Crystal	Symmetry	Theory	Remark	Result
RhNi5Cu4	P4/mmm	SOGGA	doubtful	spin polarization around the Fermi energy -14.17 %
ordered ZrW0.5Mo0.5	P4mm	WC	-	mean atomic volume 18.5 Å³/atom
LuLaO3	Imma	r2SCAN-L	-	m_e* 1.12 mₑ
CoIrLaSi2	I-4m2	rMS-RPBEl	-	calculated electronic band gap 0.00 eV